## the aqueous cleavage of the Hf-O bond of Hf(OH)3-OAl(OH)2(H2O) (a cluster model of doped or mixed HfO2) by H3PO4, 3 further explicit waters, etchant at 1 mol/L, a path on which the metal first binds the new group
LC-ωPBE-D3(BJ)/SMD//B3LYP-D4 results
remark: this method missed its lab check; no saddle was found, so a constrained structure stands in for it; in ωB97M-V/SMD it lies below a neighboring minimum, so is no barrier from that side; includes the metal's uptake of water; the metal may hold too few waters; forms with a further bridge, which can be much lower, were left out
ΔG of TS1 for Hf-O bond formation at 25 °C with respect to the separate reactants: -45.9 kJ/mol

## Si-C hydrolysis step in acidic wet etching of low-k OSG (modeled by the SiF3-CH3 cluster) with aqueous H3O⁺, 1 further explicit water, etchant at 1 mol/L, associative path
LC-ωPBE-D3(BJ)/SMD//B3LYP-D4 results
remark: this method missed its lab check; no saddle was found, so a constrained structure stands in for it; in ωB97M-V/SMD it lies below a neighboring minimum, so is no barrier from that side; with so few waters the separated reactants lie too high, so the etchant seems too reactive
ΔG of TS1 for Si-O bond formation at 25 °C with respect to the separate reactants: 79.6 kJ/mol

## aqueous Si-O scission with H2PO4⁻ as the etching species (SiF3-OSiH3 cluster for SiO2), 3 additional explicit H₂O, etchant at 1 mol L⁻¹, associative reaction path
r2SCAN-D4/SMD//B3LYP-D4 results
remark: this method missed its lab check; no saddle was found, so a constrained structure stands in for it
ΔG of TS1 for Si-O bond formation at 25 °C with respect to the separate reactants: 21.6 kJ/mol

## Si-Si bond oxidation by H2O2 in water (silicon cluster model Si(OH)2F-SiH3), 3 more waters included explicitly, 1 mol dm⁻³ etchant, oxidation proceeds stepwise
LC-ωPBE-D3(BJ)/SMD//B3LYP-D4 results
remark: this method missed its lab check; in ωB97M-V/SMD it lies below a neighboring minimum, so is no barrier from that side
relative Gibbs energy of TS1 (Si-O bond forming and H transfer, 25 °C, separated reactants taken as zero): 47.1 kJ/mol

## BF2-OSi(OH)3 + H3PO4 reaction in water (B–O cleavage, borosilicate glass cluster model), 3 additional explicit H₂O, etchant at 1 mol L⁻¹, associative reaction path
PBE0-D3(BJ)/SMD//B3LYP-D4 results
remark: this method missed its lab check; no saddle was found, so a constrained structure stands in for it
relative Gibbs energy of TS1 (B-O bond forming and H transfer, 25 °C, separated reactants taken as zero): 9.9 kJ/mol
G(TS3, B-O breaking) − ΣG(isolated reactants) at 25 °C: 35.1 kJ/mol

## breaking of the Si-C bond in a cluster model of SiC or SiCO, SiF3-CH2SiH3, through acid hydrolysis with H3O⁺ in water, 3 additional explicit H₂O, etchant at 1 mol L⁻¹, associative reaction path
r2SCAN-D4/SMD//B3LYP-D4 results
remark: this method missed its lab check; in ωB97M-V/SMD it lies below a neighboring minimum, so is no barrier from that side; the vibrations don't confirm a saddle; probably too high, as the hydronium must stay beside the bond
ΔG of TS1 for Si-O bond formation at 25 °C with respect to the separate reactants: 61.9 kJ/mol

## aqueous-phase hydrolysis of the B-N linkage by water in the B(OH)2-NHSiH3 cluster representing SiBN, microsolvated by 3 additional waters, in pure water, associative channel
PBE0-D3(BJ)/SMD//B3LYP-D4 results
remark: this method missed its lab check; in ωB97M-V/SMD it lies below a neighboring minimum, so is no barrier from that side
ΔG of TS1 for B-O bond formation at 25 °C with respect to the separate reactants: 66.0 kJ/mol

## aqueous Si(OSiH3)(GeH3)2-GeH3 + HO2⁻ reaction (oxidation at the Si–Ge bond, cluster model of SiGe under native oxide), 3 more waters included explicitly, 1 mol dm⁻³ etchant, oxidation proceeds stepwise
LC-ωPBE-D3(BJ)/SMD//B3LYP-D4 results
remark: this method missed its lab check; no saddle was found, so a constrained structure stands in for it; in ωB97M-V/SMD it lies below a neighboring minimum, so is no barrier from that side
ΔG of TS1 for Si-O bond formation at 25 °C with respect to the separate reactants: 27.5 kJ/mol

## aqueous Si-Ge scission with OH⁻ as the etching species (Si(GeH3)F2-GeH3 cluster for SiGe), 3 additional explicit H₂O, etchant at 1 mol L⁻¹, associative reaction path
ωB97M-V/SMD//B3LYP-D4 results
remark: this method missed its lab check; in ωB97M-V/SMD it lies below a neighboring minimum, so is no barrier from that side
ΔG‡(TS1) relative to separated reactants (Si–O formation + 2 H transfers, 25 °C): 35.9 kJ/mol

## Si–H bond cleavage in SiH(SiH3)2-H (Si cluster model) by H2O in aqueous solution, microsolvated by 3 additional waters, in pure water, associative channel
r2SCAN-D4/SMD//B3LYP-D4 results
remark: this method missed its lab check; in ωB97M-V/SMD it lies below a neighboring minimum, so is no barrier from that side
ΔG‡(TS1) relative to separated reactants (Si–O formation + 2 H transfers, 25 °C): 106.7 kJ/mol

## aqueous cleavage of the Si-Si bond of SiH-Si under the dimer of a nine-atom cage cut from Si(100) and capped with H (a cluster model of silicon) by HF, microsolvated by 3 additional H2O, c(etchant) = 1 mol/L, direct path without an adduct
LC-ωPBE-D3(BJ)/SMD//B3LYP-D4 results
remark: this method missed its lab check; no saddle was found, so a constrained structure stands in for it
Gibbs energy of the first transition state relative to the separated reactants (Si-F forms, Si-Si breaks and 2 H transfers, 25 °C): 134.9 kJ/mol

## aqueous cleavage of the Si-Si bond of SiH3-SiH3 (a cluster model of silicon) by water (helped by F⁻), microsolvated by 3 additional H2O, c(etchant) = 1 mol/L, direct path without an adduct
ωB97M-V/SMD//B3LYP-D4 results
remark: this method missed its lab check; no saddle was found, so a constrained structure stands in for it
first-step activation free energy measured from the separated reactants (Si–O formation with Si–Si scission and H transfer, 25 °C): 102.3 kJ/mol